First-principles data

r2SCAN predicts that AlCu₂IrSc₄ (No. 166) has a lattice parameter a of 4.619 angstrom and a lattice constant c of 22.80 angstrom.

PET-OMat-S (machine-learned potential) gives Pb_In (site 3 of 5) in ordered InP₀.₄Sb₀.₆ (No. 8) (1 in 15) a substitution energy of 0.76 eV.

PBEsol gives the (112̄0) surface plane of BiInAuNi₃ (No. 156) (4.4 Å film) a DOS near EF (about ±0.2 eV) of 0.873 states/eV per atom.

r2SCAN+D3(BJ)-ATM predicts that O_C (next to 6 Hf) in Zr₃Hf₄C₂N₅ (No. 107) (10% O) has a DOS near EF (about ±0.4 eV) of 0.273 states/eV per atom.

MACE-MPA-0 (machine-learned potential) gives NiPt₂TiZr₂Ge₃ (No. 44) a transverse wave speed cT in a polycrystalline solid of 2.558 km/s and an elastic-constant Debye temperature TD of 323.4 K.

r2SCAN gives As_Te (site 2 of 8) in ordered Hg₀.₆₂₅Zn₀.₃₇₅Te (No. 1) (1 in 16) a lattice parameter a of 4.454 angstrom, a lattice constant b of 10.14 angstrom, a lattice constant c of 11.91 angstrom, a mean distance between the dopant and its 4 nearest neighbours of 2.569 angstrom and a change in cell volume per atom of -1.656 %.

PET-MAD-S 1.6 (machine-learned potential) predicts that Zr₂ScMg (No. 99) has a volume of 23.6 A^3/atom.

HSE06 gives Sr2Ca3Zn2 (P-1) a DOS near EF (about ±0.4 eV) of 0.894 states/eV per atom.

r2SCAN predicts that the (001) surface plane of WGe₂ (No. 62) (4.3 Å film) has a γ_surf of 1.83 J/m^2.

PBEsol predicts that CdNa₂Br₄ (No. 65) has a bulk modulus B0 of 15 GPa.

HISS gives InIr₄Ca₂Ge₃ (No. 21) a DOS near EF (about ±0.4 eV) of 0.300 states/eV per atom.

r2SCAN predicts that the (010) surface of EuI2 (Pbca) (14.8 Å film) has a γ_surf of 0.22 J/m^2.

PET-OMAD-S (machine-learned potential) predicts that neutral Clᵢ in ScHCl (No. 166) (24-atom cell, from the pure elements) (remark: doubtful: it includes the strain energy of another functional's geometry) has an energy of formation of 0.42 eV.

r2SCAN+SOC gives Pt₄SrB (No. 191) a DOS near EF (about ±0.4 eV) of 0.498 states/eV per atom.

HSE06 gives ZnSe (No. 129) a theoretical Eg of 2.75 eV. Experiment gives ZnSe (F-43m) a band gap of 2.69 eV (bulk, UV-Vis absorption).

LDA (VWN) gives the (100) surface of MnCo (Pmma) (9.7 Å film) a theoretical Eg of 0.00 eV.

HISS gives Al₂LaCaSi₂ (No. 12) a theoretical Eg of 0.00 eV.

PBEsol gives the (001) surface of TaRh (P4/nmm) (17.9 Å film) a DOS near EF (about ±0.2 eV) of 1.014 states/eV per atom.

PBEsol predicts that a (100) film of CsVS3 (about 10 Å thick (on the ordered crystal's own axes), with Se for the outermost S) has a valence band maximum below the vacuum level of 4.36 eV.

MS0 predicts that P_N (next to 4 Hf, 1 V and 1 W) in WV₂HfN₂ (No. 99) (12.5% P) has a DOS near EF (about ±0.4 eV) of 0.535 states/eV per atom.

mBEEF predicts that the (110) surface plane of K₂FrAs (No. 225) (8.8 Å film) (remark: doubtful: the gap is so narrow that the bands may be crossed or inverted) has a theoretical lowest direct bandgap of 0.157 eV.

vdW-DF2 gives the (100) surface plane of ZnCdMg₂O₄ (No. 121) (7.1 Å film) a valence band maximum below the vacuum level of 6.54 eV.

HSE06 predicts that the (110) surface plane of Sr₂ZnPBi (No. 36) (8.5 Å film) (remark: doubtful: it includes the strain energy of another functional's geometry) has a γ_surf of 0.68 J/m^2.

GLLB-SC predicts that ordered MgAs₁.₇₅P₀.₂₅ (No. 1) (remark: doubtful) has a hole eff. mass (directional harmonic avg.) of 0.999 m_e.